silicon dangling bond backed by two Si and one Ge near the interface of SiO2 on Si0.75Ge0.25(110) biaxially strained to Si, 0.8 Å into the Si0.75Ge0.25 from interface 2, total charge 0, reaction: Si• + HF → Si-F + H
functional: RPBE
remark: one path at one site in one model; not checked against measurements
energy of the separated products relative to the separated reactants: 0.96 eV

Si dangling bond back-bonded to two Si and one O near the SiO2/Si(001) interface, 1.2 Å into the Si from interface 1, total charge 0, reaction: Si• + H2 → Si-H + H
functional: LC-ωPBE
remark: one path at one site in one model; the same calculation in HSE06 missed its lab check
energy of the separated products relative to the separated reactants: 0.79 eV